DFT results

## monoclinic silver indium molybdenum oxide AgInMoO5 [C2/c]
r2SCAN results
remark: has imaginary modes
min. phonon freq. (imag. as negative): -89 1/cm
maximum phonon frequency: 916 1/cm

## monoclinic lanthanum bismuth oxide La2BiO5 [P21/c]
r2SCAN results
remark: has imaginary modes
min. phonon freq. (imag. as negative): -350 1/cm

## triclinic barium bismuth zirconium oxide Ba2BiZrO6 [P-1]
r2SCAN results
remark: has imaginary modes
min. phonon freq. (imag. as negative): -455 1/cm

## orthorhombic manganese tin sulfide MnSn2S4 [Imma]
r2SCAN results
remark: has imaginary modes
min. phonon freq. (imag. as negative): -138 1/cm
maximum phonon frequency: 298 1/cm

## tetragonal calcium silver rhodium fluoride CaAgRhF6 [P42nm]
r2SCAN results
remark: has imaginary modes
min. phonon freq. (imag. as negative): -26 1/cm
maximum phonon frequency: 561 1/cm
maximum ω_LO(Γ): 561 1/cm

## monoclinic BaSi2TeO8 [C2/m]
r2SCAN results
remark: has imaginary modes
min. phonon freq. (imag. as negative): -38 1/cm
maximum phonon frequency: 1133 1/cm
maximum ω_LO(Γ): 1133 1/cm

## cubic GeV4Se4S4 [F-43m]
r2SCAN results
remark: has imaginary modes
min. phonon freq. (imag. as negative): -140 1/cm
maximum phonon frequency: 328 1/cm

## monoclinic KInP2S7 [C2]
r2SCAN results
remark: has imaginary modes
min. phonon freq. (imag. as negative): -17 1/cm
maximum phonon frequency: 631 1/cm
maximum ω_LO(Γ): 631 1/cm

## Na2MgGaF7 [Imma]
r2SCAN results
remark: has imaginary modes
min. phonon freq. (imag. as negative): -38 1/cm
maximum phonon frequency: 632 1/cm
maximum ω_LO(Γ): 631 1/cm

## monoclinic Fe2O(SO4)2 [C2/m]
r²SCAN+U results
remark: has imaginary modes
min. phonon freq. (imag. as negative): -18 1/cm
maximum phonon frequency: 1271 1/cm
maximum ω_LO(Γ): 1267 1/cm

## monoclinic calcium lanthanum iron oxide CaLa2FeO6 [C2/m]
r²SCAN+U results
remark: has imaginary modes
min. phonon freq. (imag. as negative): -78 1/cm
maximum phonon frequency: 689 1/cm
maximum ω_LO(Γ): 686 1/cm

## orthorhombic calcium thorium bromide CaThBr6 [Pmma]
r²SCAN+rVV10 results
remark: has imaginary modes
min. phonon freq. (imag. as negative): -19 1/cm
maximum phonon frequency: 213 1/cm
maximum ω_LO(Γ): 213 1/cm

## orthorhombic CsSnPS4 [Pnma]
r²SCAN+rVV10 results
remark: has imaginary modes
min. phonon freq. (imag. as negative): -39 1/cm
maximum phonon frequency: 601 1/cm
maximum ω_LO(Γ): 599 1/cm

## TlCu2TaS4 [Ama2]
r2SCAN results
remark: has imaginary modes
min. phonon freq. (imag. as negative): -25 1/cm
maximum phonon frequency: 436 1/cm
maximum ω_LO(Γ): 435 1/cm

## monoclinic Li2ZrO3 [C2/c]
r2SCAN results
remark: has imaginary modes
min. phonon freq. (imag. as negative): -52 1/cm
maximum phonon frequency: 809 1/cm
maximum ω_LO(Γ): 809 1/cm

## tetragonal chromium hafnium fluoride CrHfF6 [I4/mmm]
r²SCAN+U results
remark: has imaginary modes
min. phonon freq. (imag. as negative): -27 1/cm
maximum phonon frequency: 666 1/cm